First-principles data

| Compound | System | Theory | Remark | E_des(product) [eV] |
|---|---|---|---|---|
| F-covered Mo(110) (0.9 F atoms per nm² on the terrace) | etch step *MoF3 + *F → MoF4(g) (the Mo is an adatom, and takes F from the terrace), in-plane supercell area: 1.12 nm2 | RPBE//r2SCAN+rVV10 | not checked against measurements; the open-shell product is less sure; the path was followed in a higher electronic state | 2.39 |